{"compound": "interstitial Ga near the interface of amorphous Al2O3 on amorphous InGa3Zn2O8", "system": "5.2 Å into the amorphous Al2O3 from interface 2, bonded to 4 O at charge +3, bonded to 1 O at charge +1", "method": "HSE06", "remark": "one site in one model; one charge is only metastable; this method missed its lab check; includes rebonding", "offset ΔQ of the potential energy minima in the configuration coordinate diagram, +3/+1 [amu^½ Å]": 15.7}
{"compound": "BN", "space_group": "F-43m", "system": "C on N's site next to C on N's site, charge -1, spin 1/2, about C2v symmetry, nucleus: C with 4 B at 1.56 to 1.62 Å, part of the defect and with the most spin, mean of 2 alike", "method": "r2SCAN on HSE06 geometries", "site spin magnetisation (Voronoi-cell integration) [electrons]": 0.241}
{"compound": "β-phase Si₃N₄ (0001) surface functionalized with NH₂ at 6.0 groups/nm² and NH at 6.0 groups/nm²", "system": "etch step (*N)SiF3 + Cl2(g) → *NCl + SiClF3(g) (Cl2 breaking the last Si-N back bond; once the site has reacted with 2 HF; the site also has a dative bond), 1.50 nm² surface cell", "method": "r2SCAN+rVV10", "remark": "this method missed its lab check on barriers; a higher saddle may lie on the way; a lower path may exist; other bonds change too; the reference surface relaxed to a lower form", "reaction barrier measured from the adsorbed initial state [eV]": 1.19, "saddle-point energy relative to the separated-reactant asymptote [eV]": 0.80, "effective activation energy Ea,eff (largest rise from any state to any subsequent state, desorption included) [eV]": 1.19}
{"compound": "c-Si", "system": "(As_Si + Te_Si) complex, charge-state-specific ground-state geometry", "method": "HSE06", "minimum eigenvalue of the elastic dipole tensor P(q = +1), electron chemical potential at the VBM (positive for a defect that expands the host) [eV]": 6.7, "intermediate principal value of the elastic dipole tensor (positive = expansive) for charge state +1, Fermi level at the VBM [eV]": 6.7, "largest principal value of the elastic dipole tensor in charge state +1 with the Fermi level at the VBM (positive for lattice expansion) [eV]": 14.2}
{"compound": "ordered Hf₀.₅Zr₀.₅O₂", "space_group": "Pc", "system": "Co_Hf center, polar orthorhombic phase, Hf and Zr in alternate (001) planes, charge -3, spin 1, about C1 symmetry, nucleus: Co with 3 O at 2.02 to 2.09 Å, part of the defect and with the most spin", "method": "r2SCAN on HSE06 geometries", "remark": "transition-metal guests' couplings missed their lab check; the orbital term is left out, and may be large; in a test radical the isotropic part was over 25% off the all-electron value", "isotropic HFC a_iso for cobalt-59 [MHz]": -192, "anisotropic ⁵⁹Co hyperfine parameter b (A∥ = a + 2b) [MHz]": 18.9}
{"compound": "α-cristobalite SiO₂(101) surface with 4.9 single silanol groups per nm²", "system": "band of the Si-O stretch of O bonded to Hf and Si (mixed with the Hf-O stretch of O bonded to Hf and Si; one mode per cell) at the reacting site before the step O-HfI3* + H → O-HfI2* + HI (earlier: HfI4 binds at O-H and loses I as HI), cell area 1.6 nm²", "method": "PBEsol", "remark": "not checked against measurements", "IR intensity per cell with the field normal to the surface [km/mol]": 400}
{"compound": "bilayer of a-ZrO₂ on top of a-SiO₂", "system": "Si atom (bonded to 4 O at 1.59 to 1.71 Å; 2.1 Å from the defect's centre; 1.6 Å into the amorphous SiO2 from the interface) at an O vacancy (charge +2; 0.3 Å into the amorphous ZrO2 from the interface) in a stack", "method": "HSE06 ΔSCF", "remark": "atoms' shifts narrowly missed their lab check; one small model of the interface; includes a wider rearrangement of the stack; atoms move off their sites; the frozen core made Si's shifts 12% too large in test molecules", "Si 2p core-electron binding energy shift (ΔCEBE), zeroed at the interior average of the amorphous SiO₂ film without the defect [eV]": 1.44}
{"compound": "gallium zinc oxide (amorphous, 2 Ga per 1 Zn)", "system": "O atom (bonded to 2 Ga and 1 Zn; 2.62 Å from the defect) at interstitial H (charge -1; as H on metal; nearest metals Ga at 1.6 Å, Ga at 2.5 Å, Zn at 2.6 Å, Ga at 2.9 Å and Ga at 3.1 Å)", "method": "LAK on r2SCAN geometries", "remark": "such values missed their lab check; a learned potential made the glass; usually not the lowest form at this charge", "electric quadrupole coupling constant C_Q of the O-17 nucleus [MHz]": 5.22}